First-principles data

WC gives PbSr3Te4 in Pm-3m (remark: doubtful: it includes the strain energy of another functional's geometry) an energy of mixing ΔE_mix (reference states: SrTe and PbTe, both in space group Fm-3m) of 12.77 meV per atom.